## (20-21) Ca2Mg12Pt7 surface (space group P-6)
r²SCAN results
γ_surf: 1.08 J/m²

## F4KSm (space group Pnma)
G₀W₀@r²SCAN results
remark: 4f levels left out
smallest vertical quasi-particle gap at the G₀W₀ level with an r²SCAN reference: 11.63 eV
r2SCAN-based G0W0 direct–fundamental gap difference: 0.07 eV

## 1T-titanium(IV) selenide
r²SCAN+rVV10 results
formation energy per atom: -1.30 eV/atom

## Mg2Si2As3P (space group C2)
r²SCAN results
magnetic moment: 0.00 μ_B/atom

## ZrPdSn (space group F-43m)
r²SCAN results
elastic shear modulus: 62 GPa
E-modulus: 160 GPa

## Co2LiNi5 (space group P4/mmm), neutral nickel vacancy (V_Ni)
r²SCAN results
change in total supercell magnetisation on introducing a vacancy: -0.73 μB

## Cd3Se4TeZn2 (space group Imm2)
a fit to the RPA's screening (on r²SCAN's bands) results
range-separation parameter: 1.18 Å⁻¹

## As3Ga4N (space group P-43m)
r²SCAN+rVV10 results
elongation of the Wulff polyhedron: 1
particle flatness (Wulff model): 1
area fraction of the dominant facet family in the Wulff shape: 100 %
weighted surface energy of the Wulff shape: 0.69 J/m²
E_form (5 nm NP): -0.180 eV/atom
equilibrium morphology sphericity: 0.91

## (0 0 1) Sc7Si2Te2 surface (space group Imm2)
r²SCAN+rVV10 results
γ_surf: 1.15 J/m²

## Cr23C6-type B6Ni23
r²SCAN results
magnetic moment: 0.00 μ_B/atom

## K3SiTe3 (space group C2/m)
r²SCAN results
magnetic moment: 0.00 μ_B/atom

## Au6In4K (space group P-6m2)
r²SCAN+rVV10 results
ρ_calc: 11.69 g cm⁻³
ΔE vs. competing phases: 67 meV/atom
crystal binding energy relative to isolated atoms: 3.35 eV/atom
total density of states (TDOS) at E_F: 0.29 per eV per atom

## Y7ScCr8Te8O48 (space group P-1), (0001) surface
r²SCAN+U results
γ_surf: 1.50 J/m²

## Ti6SiC4 (space group P63/mmc)
r²SCAN results
elastic shear modulus: 91.5 GPa
E-modulus: 235 GPa

## GdTiSbO6 (space group P312)
r²SCAN results
cell volume per atom: 12.8 Å^3/atom

## Se3SiTl2 (space group P-1)
G0W0 with spin-orbit coupling results
computed band-gap energy: 2.49 eV
measured: Se3SiTl2 (phase not stated): band gap = 2.1 eV

## F7SmZr (space group P21)
HSE06 results
remark: 4f levels left out
computed minimum direct energy gap: 8.46 eV

## (1 1 -2) Fe4Rh3 surface (space group C2/m)
r²SCAN results
work function: 4.65 eV

## Br2CdO2Pb2 (space group C2/m)
r²SCAN+rVV10 results
elastic shear modulus: 16 GPa
E-modulus: 41 GPa

## (1 1 0) BaBi3Sr surface (space group Pnna)
r²SCAN+rVV10 results
ionization energy: 3.54 eV

## AuBiK2 (space group Cmcm), neutral potassium vacancy (V_K)
r²SCAN results
change in total supercell magnetisation on introducing a vacancy: 0.00 μB

## LaRhS3 (space group Pnma)
QSGW results
E_g^dir (QSGW): 1.43 eV

## MgB7 (space group Imma), Mo on B's site
the study of a defect (r²SCAN, against HSE06's band edges) results
formation energy of the defect with the Fermi level at mid-gap, under growth conditions that favour it: 5.80 eV

## MoO4Sc (space group P2/c)
r²SCAN results
largest atom-resolved magnetic moment: 0.43 μB
saturation magnetization: 0.00 T
lowest energy among non-FM spin configurations, referenced to FM: -5 meV per magnetic atom